DFT (r2SCAN) predicts that MnFe5Co6 (Immm) has a density of states within about 0.4 eV of the Fermi level of 0.261 states/eV per atom, a spin polarisation near the Fermi level of 4.72 % and a largest spin moment on one atom of 3.446 μB. DFT-PBEsol predicts that a (001)-oriented Ir2NiO6 surface (P4_2/mnm, no. 136) (film thickness 13.9 Å) has a surface energy of 2.96 J/m².